DFT results

Compound, System, Method, Remark, Weight of the assigned motion in the band [%]
amorphous SiO2 with 4.1 OH/nm², "band of the bend of CH bonded to two C (mixed with the C-C stretch of CH bonded to two C; the 2nd highest in wavenumber of 6 such; one mode per cell) at the reacting site after the step O-H* + SiPh(OMe)3 → O-SiPh(OMe)2* + MeOH, slab model with a cell area of 1.5 nm²", r2SCAN+rVV10, "one small patch, and a learned potential made the glass; the product may have lower forms", 63
bare Ir(111) surface, "band of the skeletal bend at N bonded to two C and two Ir (mixed with the rock of CH3 bonded to N; the highest in wavenumber of 3 such; one mode per cell) at the reacting site after the step Hf(NMe2)4 → Hf(NMe2)3* + NMe2*, slab model with a cell area of 1.0 nm²", r2SCAN+rVV10, the product may have lower forms, 39